| compound | system | theory | remark | binding energy relative to 2 separated H interstitials 4.7 Å deep in amorphous InGaZnO4 (positive for binding), with the Fermi level at the a-InGaZnO4 VBM [eV] | Eb (positive = bound) vs. 2 isolated interstitial H atoms 4.7 Å into a-InGaZnO4, EF at midgap of a-InGaZnO4 [eV] |
|---|---|---|---|---|---|
| an O vacancy with added 2 H near the interface of amorphous Al2O3 on amorphous InGaZnO4 | 6.6 Å into the amorphous InGaZnO4 from interface 2 | HSE06 | one site in one model; a lower structure may be missing; the passivant doesn't stay bonded at the defect; a nearby site is lower; a lower state of another sort isn't counted; an unsure charge correction; includes a wider rearrangement of the stack; not checked against measurements | -0.82 | -0.82 |